ZrCo2Al in P4/mmm, P4/mmm order with 67% unlike pairs / MS0 / density of electronic states g(E) within roughly 0.4 eV on either side of the Fermi level: 0.336 states/eV per atom / spin polarization near EF: 57.69 % / highest spin magnetic moment among all atomic sites: 0.928 μB
Zr8Rh2FeNi in P4212, -2.25% biaxial strain in the (001) plane / DFT-PBEsol / density of electronic states g(E) within roughly 0.4 eV on either side of the Fermi level: 1.122 states/eV per atom / strain energy: 13.95 meV per atom / average of the two in-plane principal stresses (tension taken as positive): -5.767 GPa
NpSn3 in P4/mmm, +1% biaxial strain in the (100) plane / DFT (LDA) / density of electronic states g(E) within roughly 0.4 eV on either side of the Fermi level: 1.824 states/eV per atom / highest spin magnetic moment among all atomic sites: 3.614 μB; vs measured: unstrained NpSn3 (AuCu3 type, Pm-3m): ordered moment 0.29 μB (for Np, from Mössbauer effect, not neutrons)
NiNbGe in Pnma, (001) biaxial strain, ε = -1% / DFT-r2SCAN / density of electronic states g(E) within roughly 0.4 eV on either side of the Fermi level: 0.589 states/eV per atom / strain energy: 3.173 meV per atom / average of the two in-plane principal stresses (tension taken as positive): -3.456 GPa
Ta4GaB in P4/mcc / DFT-r2SCAN / density of electronic states g(E) within roughly 0.4 eV on either side of the Fermi level: 0.453 states/eV per atom
Hf7AlC2N2 in Pmm2 / DFT-HSE06 / density of electronic states g(E) within roughly 0.4 eV on either side of the Fermi level: 0.332 states/eV per atom
V8Ru3Pd in P4/mmm / DFT-r2SCAN / density of electronic states g(E) within roughly 0.4 eV on either side of the Fermi level: 0.792 states/eV per atom / spin polarization near EF: 11.31 % / highest spin magnetic moment among all atomic sites: 1.195 μB
AuNiCo6In4 in P3m1, on the lattice of AuAgCo6In4 / vdW-DF2 / density of electronic states g(E) within roughly 0.4 eV on either side of the Fermi level: 1.175 states/eV per atom / spin polarization near EF: -58.76 % / highest spin magnetic moment among all atomic sites: 1.772 μB
CoPt2Ni3Si6 in P4mm, +0.5% uniaxial strain along [110] / DFT-r2SCAN / density of electronic states g(E) within roughly 0.4 eV on either side of the Fermi level: 0.252 states/eV per atom / strain energy: 0.262 meV per atom / uniaxial stress σ (positive in tension): 1.388 GPa
HgCd6S3Se4 in R3m / DFT-r2SCAN (remark: doubtful) / density of electronic states g(E) within roughly 0.4 eV on either side of the Fermi level: 0.249 states/eV per atom
Mo2NbSiC4 in P3m1, ordering with P3m1 symmetry, 40% of pairs unlike / mBEEF / density of electronic states g(E) within roughly 0.4 eV on either side of the Fermi level: 0.544 states/eV per atom
Zr5Al4 in P63/mcm / DFT-HSE06 / density of electronic states g(E) within roughly 0.4 eV on either side of the Fermi level: 0.599 states/eV per atom
Y8Se3 in R-3m / DFT (LDA) / density of electronic states g(E) within roughly 0.4 eV on either side of the Fermi level: 1.093 states/eV per atom
Ag2Co8Ni in C2/m, on the lattice of Rh2Co8Ni / DFT-r2SCAN / density of electronic states g(E) within roughly 0.4 eV on either side of the Fermi level: 0.732 states/eV per atom / spin polarization near EF: -66.22 % / highest spin magnetic moment among all atomic sites: 1.994 μB
Th3P4-type La3Te4, ε_[110] = +1%, uniaxial / optB88-vdW / density of electronic states g(E) within roughly 0.4 eV on either side of the Fermi level: 0.889 states/eV per atom
Ti6ZrHfN8 in Fmmm, strained +4.5% in shear between [100] and [010] / DFT-r2SCAN / density of electronic states g(E) within roughly 0.4 eV on either side of the Fermi level: 0.396 states/eV per atom / strain energy: 10.54 meV per atom / τ: 7.379 GPa
AlMn in Imma, spin-polarized, FM / AM05 / density of electronic states g(E) within roughly 0.4 eV on either side of the Fermi level: 0.920 states/eV per atom / spin polarization near EF: -37.46 % / highest spin magnetic moment among all atomic sites: 1.758 μB; vs measured: AlMn (τ, P4/mmm): ordered moment 1.94 μB (for Mn)
Sn2InPd12 in I4/m / WC / density of electronic states g(E) within roughly 0.4 eV on either side of the Fermi level: 0.616 states/eV per atom
W5Te8 in C2/m / optB88-vdW / density of electronic states g(E) within roughly 0.4 eV on either side of the Fermi level: 0.583 states/eV per atom
Au8Fe3 in C2/m, same cell size and shape as Fe3Pd8 / DFT-PBEsol / density of electronic states g(E) within roughly 0.4 eV on either side of the Fermi level: 0.786 states/eV per atom / spin polarization near EF: -65.01 % / polycrystalline shear modulus in the Voigt-Reuss-Hill approximation: 62.64 GPa / VRH Young's modulus: 176.1 GPa / highest spin magnetic moment among all atomic sites: 2.894 μB / polycrystalline Poisson's ratio ν (Hill average): 0.406
IrLaSi in P213, at 1 GPa / AM05 / density of electronic states g(E) within roughly 0.4 eV on either side of the Fermi level: 0.406 states/eV per atom
Al3NiY in Pnma, ε_[010] = -0.75%, uniaxial / DFT-PBEsol / density of electronic states g(E) within roughly 0.4 eV on either side of the Fermi level: 0.452 states/eV per atom / strain energy: 0.517 meV per atom / uniaxial stress σ (positive in tension): -1.230 GPa
Ni8PtFeMn2 in Cm, (100) biaxial strain, ε = -1.6% / DFT-HSE06 / density of electronic states g(E) within roughly 0.4 eV on either side of the Fermi level: 0.191 states/eV per atom / spin polarization near EF: 13.60 % / highest spin magnetic moment among all atomic sites: 3.879 μB
FeMn5C2 in Pmn21, at 4 GPa / MS0 / density of electronic states g(E) within roughly 0.4 eV on either side of the Fermi level: 1.038 states/eV per atom